* a-In–Ga–Zn–O with cation ratio In:Ga:Zn = 4:2:3, O atom (neighbours In at 2.07 Å (which has 5 O), In at 2.11 Å (6 O), In at 2.11 Å (4 O); 3.25 Å from the defect) at an O vacancy holding one H (charge 0; as H on metal; the missing O was bonded to 3 In; nearest metals In at 2.0 Å, In at 2.0 Å, In at 2.3 Å, Zn at 2.8 Å and Zn at 3.0 Å): DFT-r2SCAN (remark: not checked against measurements; a learned potential made the glass; it may ionize in a larger cell; this form is never the stable one in HSE06) oxygen-17 isotropic hyperfine coupling (HFC) -59.9 MHz, principal ¹⁷O hyperfine coupling constant of smallest magnitude -51.7 MHz, ¹⁷O hyperfine coupling A<sub>yy</sub> (intermediate-magnitude principal value) -52.0 MHz, principal value of A(¹⁷O) with the largest magnitude -76.2 MHz